Computed values

| Compound | Symmetry | System | Method | Remark | Common logarithm of the equilibrium Cl-to-host atom ratio in solid solution at 100 °C | Common logarithm of the equilibrium Cl-to-host atom ratio in solid solution at 400 °C | Common logarithm of the equilibrium Cl-to-host atom ratio in solid solution at 800 °C |
|---|---|---|---|---|---|---|---|
| Ta | Im-3m | chlorine at an interstitial site, under 1 bar each of HCl and H2, if no compound forms | r2SCAN+rVV10 on rescaled r2SCAN geometries | not checked against measurements | -35.6 | -21.9 | -15.5 |